First-principles data

* hafnium(IV) selenide, P_Se in a sheet, dopant: P, 5.56%: GGA-PBE density of states N(E) averaged over approximately EF ± 0.4 eV 0.219 states/eV per atom
* L10 FeNi (1 1 0), t_film = 5.3 Å: GGA-PBEsol (remark: doubtful: it includes the strain energy of another functional's geometry) surface energy γ 3.00 J/m^2
* PbSn2O3 (Pmmn), sheet, 1 layer: HSE06@PBE computed electronic band gap 3.48 eV
* As3Ga2In (1 0 0) (Imm2), t_film = 8.1 Å: rSCAN E_vac − E_CBM 3.95 eV
* cubic zirconium(III) nitride (0 0 1), t_film = 4.6 Å: PET-MAD-S 1.6 (machine-learned potential) surface energy γ 1.63 J/m^2
* GeO4Zn3 (R3m): HSE06 computed direct gap Eg,dir 2.031 eV
* GeNiPt3Si3 (Pm), neutral H_i, 32-atom supercell, elemental reference states: vdW-DF-cx (remark: doubtful: it includes the strain energy of another functional's geometry) formation energy E_f 0.96 eV
* ordered HgS0.4Se0.4Te0.2 (Imm2): GGA-PBEsol length of lattice vector a 4.342 Å, unit-cell edge length b 4.342 Å, unit-cell parameter c 30.35 Å, density ρ 7.849 g/cm³, ⟨dNN⟩ 2.629 Å, separation of the closest pair of atoms 2.570 Å
* Zr2Ni2In (P4/mbm): GGA-PBE length of lattice vector a 7.222 Å, unit-cell parameter c 3.343 Å, density ρ 7.899 g/cm³, ⟨dNN⟩ 2.670 Å, separation of the closest pair of atoms 2.549 Å
* C2Mo3Si2Ti (P3m1), Fe_Mo (site 2 of 3), dopant: Fe, 16.7%: LDA density of states N(E) averaged over approximately EF ± 0.4 eV 0.513 states/eV per atom
* GeHfN8Si3Sn (Pm): PET-OMAD-S (machine-learned potential) bulk modulus B0 153 GPa
* indium(II) sulfide, nanosheet: GGA-PBEsol ionization energy 6.42 eV